Computed values

Formula & Symmetry & Functional & Remark & Result \\
\hline
SnSe & P4/nmm, No. 129 & rev-vdW-DF2 & doubtful & lowest zone-center optical phonon frequency (negative if imaginary) 51.39 cm⁻¹ \\
ZrCr$_2$N$_3$ & I4/mmm, No. 139 & PW91 & not the ground state & N(E) within ~0.2 eV of E$_F$ 0.363 states/eV per atom; spin polarization around the Fermi energy 24.14 %; largest local magnetic moment (spin contribution) 2.405 μ_B \\